the H-loss channel forming SiFCl⁻ in DEA to gaseous SiHFCl was studied in B2GP-PLYP-D3(BJ)//ωB97X-D3(BJ) (remark: not checked against measurements), where its thermochemical threshold E_th(0 K) equals 1.13 eV.
the formation of the TaO2⁺/OH⁻ ion pair in electron collisions with free TaO2(OH) molecules was studied in r2SCAN-D4//ωB97X-D3(BJ) (remark: not checked against measurements), where its thermochemical threshold E_th(0 K) equals 11.98 eV.
the gas-phase dissociative electron attachment e⁻ + CH3CHFCH3 → CH3CFCH3⁻ + H (parent molecule: 2-fluoropropane) was studied in ωB97M-V//ωB97X-D3(BJ) (remark: not checked against measurements), where its thermochemical threshold E_th(0 K) equals 3.96 eV.
the gas-phase dissociative ionization e⁻ + BCl2(SMe) → BCl(SMe) + Cl⁺ + 2 e⁻ was studied in ωB97M-V//ωB97X-D3(BJ) (remark: not checked against measurements), where its thermochemical threshold E_th(0 K) equals 18.13 eV.
Within ωB97M-V//ωB97X-D3(BJ), the gas-phase dissociative ionization e⁻ + WO2(OH)(OtBu) → WO(OH)(OtBu)⁺ + O + 2 e⁻ (remark: not checked against measurements) is found to have a thermochemical threshold E_th(0 K) of 14.16 eV.
the gas-phase dissociative ionization e⁻ + HfCl3(NEtMe) → HfCl2(NEtMe)⁺ (rearranged) + Cl + 2 e⁻ was studied in B2GP-PLYP-D3(BJ)//ωB97X-D3(BJ) (remark: not checked against measurements), where its thermochemical threshold E_th(0 K) equals 11.75 eV.
Within ωB97M-V//ωB97X-D3(BJ), the gas-phase dissociative ionization e⁻ + Mn(MeCp)(CO)3 → Mn(CO)3 + MeCp⁺ + 2 e⁻ (remark: the double hybrid and the other functionals disagree; a ground state's spin is unsure) is found to have a thermochemical threshold E_th(0 K) of 12.64 eV.
Within PBE0-D3(BJ)//ωB97X-D3(BJ), the gas-phase dissociative ionization e⁻ + ZnEt2(OH2) → ZnEt(OH2)⁺ + C2H5 + 2 e⁻ (remark: not checked against measurements) is found to have a thermochemical threshold E_th(0 K) of 8.23 eV.
the gas-phase dissociative ionization e⁻ + HfCl(NMe2)3 → Hf(NMe2)3⁺ + Cl + 2 e⁻ was studied in B2GP-PLYP-D3(BJ)//ωB97X-D3(BJ) (remark: not checked against measurements), where its thermochemical threshold E_th(0 K) equals 10.89 eV.
Within ωB97M-V//ωB97X-D3(BJ), the gas-phase ion-pair formation e⁻ + In(OAc)3 → In(OAc)2⁺ + OAc⁻ + e⁻ (remark: not checked against measurements) is found to have a thermochemical threshold E_th(0 K) of 7.88 eV.
Within B2GP-PLYP-D3(BJ)//ωB97X-D3(BJ), the gas-phase dissociative electron attachment e⁻ + IrMeCl2 → IrCl2 + CH3⁻ (remark: not checked against measurements) is found to have a thermochemical threshold E_th(0 K) of 2.43 eV.
the gas-phase dissociative electron attachment e⁻ + B(NMe2)2 → B(NMe2) + NMe2⁻ was studied in PBE0-D3(BJ)//ωB97X-D3(BJ) (remark: not checked against measurements), where its thermochemical threshold E_th(0 K) equals 3.06 eV.
the gas-phase dissociative ionization e⁻ + AlMe2(tBu) → AlMe(tBu)⁺ + CH3 + 2 e⁻ was studied in B2GP-PLYP-D3(BJ)//ωB97X-D3(BJ) (remark: not checked against measurements), where its thermochemical threshold E_th(0 K) equals 9.38 eV.
Within B2GP-PLYP-D3(BJ)//ωB97X-D3(BJ), the gas-phase dissociative electron attachment e⁻ + furan → C4H3O⁻ (SMILES [c]1ccoc1) + H (remark: not checked against measurements) is found to have a thermochemical threshold E_th(0 K) of 3.49 eV.
Within ωB97M-V//ωB97X-D3(BJ), the gas-phase dissociative ionization e⁻ + SiOBr2 → SiOBr⁺ + Br + 2 e⁻ (remark: not checked against measurements) is found to have a thermochemical threshold E_th(0 K) of 12.53 eV.
Within ωB97M-V//ωB97X-D3(BJ), the gas-phase dissociative ionization e⁻ + GeH3(OH) → GeH2(OH)⁺ + H + 2 e⁻ (remark: not checked against measurements) is found to have a thermochemical threshold E_th(0 K) of 10.95 eV.
Within r2SCAN-D4//ωB97X-D3(BJ), gas-phase dissociative attachment (e + GaCl2(OH2) → H2O + GaCl2⁻) (remark: not checked against measurements) is found to have a thermochemical threshold E_th(0 K) of -2.31 eV.
Within PBE0-D3(BJ)//ωB97X-D3(BJ), the gas-phase dissociative electron attachment e⁻ + Rh(NMe2)2 → Rh(NMe2)⁻ + NMe2 (remark: not checked against measurements) is found to have a thermochemical threshold E_th(0 K) of 1.95 eV.
Within ωB97M-V//ωB97X-D3(BJ), the gas-phase ion-pair formation e⁻ + IrOCl4 → IrCl4⁺ + O⁻ + e⁻ (remark: not checked against measurements) is found to have a thermochemical threshold E_th(0 K) of 10.83 eV.
Within r2SCAN-D4//ωB97X-D3(BJ), the gas-phase electron-impact dissociative ionization SiHFClBr + e⁻ → F⁺ + SiHClBr + 2e⁻ (remark: not checked against measurements) is found to have a thermochemical threshold E_th(0 K) of 23.93 eV.
the CF3⁻ + CH3CF2 fragmentation channel in DEA to gaseous CF3CF2CH3 (parent molecule: 1,1,1,2,2-pentafluoropropane) was studied in PBE0-D3(BJ)//ωB97X-D3(BJ) (remark: not checked against measurements), where its thermochemical threshold E_th(0 K) equals 2.34 eV.
Within PBE0-D3(BJ)//ωB97X-D3(BJ), the dissociative attachment process e + CFBr3 → F⁻ + CBr3 in the gas phase (remark: not checked against measurements) is found to have a thermochemical threshold E_th(0 K) of 1.05 eV.
Within B2GP-PLYP-D3(BJ)//ωB97X-D3(BJ), the gas-phase dissociative electron attachment e⁻ + BEt2 → BEt + C2H5⁻ (remark: not checked against measurements) is found to have a thermochemical threshold E_th(0 K) of 3.45 eV.
the gas-phase dissociative ionization e⁻ + PFBr2 → PFBr⁺ + Br + 2 e⁻ was studied in B2GP-PLYP-D3(BJ)//ωB97X-D3(BJ) (remark: not checked against measurements), where its thermochemical threshold E_th(0 K) equals 11.30 eV.